Calculated properties

| Crystal | Case | Method | Result |
|---|---|---|---|
| first transition state for breaking the Ti-O bond between Ti(OH)3 and OTi(OH)3 (TiO2 cluster model) by HF2⁻ in the presence of NH4⁺ in water | 3 further explicit waters, etchant at 1 mol/L, its parts already together, a path on which the metal first binds the new group; at this point: Ti-F forms and H transfer | ωB97M-V/SMD//B3LYP-D4 | WBI(Ti–O_leaving) 1.13; q_IAO(central Ti) 1.48 e; IAO-derived partial atomic charge on the O being displaced -0.74 e; Wiberg bond index (WBI) for the incipient Ti–F bond 0.11 |
| third saddle point along the aqueous H2O2-mediated Ti-O bond breaking of Ti(OH)F2-OTi(OH)3 (cluster model for TiO2), with H2O2 keeping its O-O bond | 3 further explicit waters, etchant at 1 mol/L, a path on which the metal first binds the new group; at this point: 2 H transfers | ωB97M-V/SMD//B3LYP-D4 | WBI(Ti–O_leaving) 1.2; q_IAO(central Ti) 1.52 e; IAO-derived partial atomic charge on the O being displaced -0.72 e |